First-principles data

NbScP in Pnma, (010) surface plane, 7.1 Å thick film by PBEsol -> density of states within about 0.2 eV of the Fermi energy 0.880 states/eV per atom
Al3RhRu3Ti in P4mm, (110) surface plane, 8.5 Å thick film by r²SCAN -> density of states within about 0.2 eV of the Fermi energy 0.669 states/eV per atom
Ge2Si7C in R3m by SCAN+rVV10 -> density of states within about 0.2 eV of the Fermi energy 0.044 states/eV per atom
Ni2IrSb6 in P-31m, (11-20) surface plane, 13.3 Å thick film by HSE06 -> density of states within about 0.2 eV of the Fermi energy 0.320 states/eV per atom
NiIrCr in P21/m, (010) surface plane, 4.2 Å thick film by r²SCAN -> density of states within about 0.2 eV of the Fermi energy 1.066 states/eV per atom
CrZn4, (110) film, about 13 Å thick ({210} on the underlying cubic axes) by PBEsol -> density of states within about 0.2 eV of the Fermi energy 0.392 states/eV per atom, near-E_F spin polarization -13.04 %
PdPtMg4Ge2 in P-6m2 by optB88-vdW -> density of states within about 0.2 eV of the Fermi energy 0.232 states/eV per atom
Ni3Pt2B2 in C2/m by PBEsol -> density of states within about 0.2 eV of the Fermi energy 0.494 states/eV per atom, G_Hill 76.27 GPa, polycrystalline Young's modulus (Hill) 208.7 GPa, Poisson's ratio (Voigt–Reuss–Hill average) 0.368, polycrystalline longitudinal sound velocity 5.207 km/s, polycrystalline transverse sound velocity 2.377 km/s